First-principles data

Task: estimate the LAK on r2SCAN geometries result for an O atom (neighbours Ga at 1.86 Å (which has 4 O), Zn at 1.96 Å (4 O), In at 2.10 Å (4 O); 3.12 Å from the defect) at an O vacancy (charge +1; the missing O was bonded to 2 In and 1 Ga; nearest metals Ga at 1.9 Å, In at 2.0 Å, In at 2.5 Å, Ga at 3.3 Å and In at 3.7 Å) in reduced-density amorphous InGaZnO4 (ρ = 4.75 g cm⁻³) (remark: not checked against measurements; a learned potential made the glass; this form is never the stable one in HSE06).
Answer: contact hyperfine parameter for O-17 -47.4 MHz, ¹⁷O HFC tensor principal value of least magnitude -37.0 MHz, principal ¹⁷O HFCC (middle in magnitude) -37.6 MHz and principal value of A(¹⁷O) with the largest magnitude -67.7 MHz